First-principles data

rev-vdW-DF2 gives 1T-TiTe2 (P-3m1) a ρ of 6.32 g/cm³, an energy relative to the most stable decomposition products of -29 meV/atom and a N(EF) of 0.51 per eV per atom. Experimentally, it has a density of 6.26 g/cm³ (CdI2 type, X-ray diffraction).
r²SCAN gives Mg4Nb2O9 (P-3c1) a ρ of 4.39 g/cm³, an energy relative to the most stable decomposition products of -16 meV/atom and a cohesive energy of 6.02 eV atom⁻¹.